Calculated properties

formula	case	theory	remark	result
reduced-density amorphous InGaZnO4 (ρ = 4.75 g cm⁻³)	In atom (neighbours O at 2.05, 2.09, 2.13 and 2.14 Å; nearest metal Ga at 3.24 Å; 2.21 Å from the defect) at an O vacancy (charge +1; the missing O was bonded to 1 In and 2 Ga; nearest metals Ga at 1.9 Å, In at 2.2 Å, Ga at 2.6 Å, Zn at 3.2 Å and Zn at 3.3 Å)	LAK on r2SCAN geometries	a learned potential made the glass; this form is never the stable one in HSE06	spin-up minus spin-down s-electron count in the atomic PAW sphere 0.031 electrons; p-electron spin moment of the atom within its PAW sphere 0.026 electrons; l = 2 spin population in the atom's PAW augmentation sphere 0.008 electrons
Ga-Zn-O in the amorphous phase (Ga:Zn at. ratio 5:1)	O atom (neighbours Ga at 1.80 Å (which has 3 O), Ga at 1.91 Å (5 O), Zn at 1.95 Å (5 O); 2.93 Å from the defect) at an O vacancy holding one H (charge 0; as H on metal; the missing O was bonded to 3 Ga; nearest metals Ga at 1.9 Å, Ga at 1.9 Å, Ga at 2.0 Å, Ga at 3.6 Å and Zn at 3.7 Å)	r²SCAN	a learned potential made the glass; this form is never the stable one in HSE06	spin-up minus spin-down s-electron count in the atomic PAW sphere 0.005 electrons; p-electron spin moment of the atom within its PAW sphere 0.051 electrons
Ga-Zn-O in the amorphous phase (Ga:Zn at. ratio 1:1)	H atom (neighbours Ga at 1.57 Å (which has 3 O); nearest O at 2.78 and 2.79 Å) at an O vacancy holding one H (charge 0; as H on metal; the missing O was bonded to 1 Ga and 3 Zn; nearest metals Ga at 1.9 Å, Zn at 2.4 Å, Zn at 2.6 Å, Ga at 2.8 Å and Zn at 2.9 Å)	LAK on r2SCAN geometries	a learned potential made the glass; this form is never the stable one in HSE06	spin-up minus spin-down s-electron count in the atomic PAW sphere 0.003 electrons
amorphous In-Ga-Zn oxide (In:Ga:Zn = 1:1:2)	O atom (neighbours Ga at 1.80 Å (which has 4 O), In at 2.12 Å (4 O), Zn at 2.17 Å (4 O), Zn at 2.32 Å (4 O); 2.92 Å from the defect) at an O vacancy (charge +1; the missing O was bonded to 1 In and 2 Zn; nearest metals Zn at 2.0 Å, Zn at 2.3 Å, In at 2.3 Å, Ga at 3.3 Å and Ga at 3.5 Å)	HSE06 on r2SCAN geometries	a learned potential made the glass; it may ionize in a larger cell; this form is never the stable one in HSE06	spin-up minus spin-down s-electron count in the atomic PAW sphere 0.007 electrons; p-electron spin moment of the atom within its PAW sphere 0.049 electrons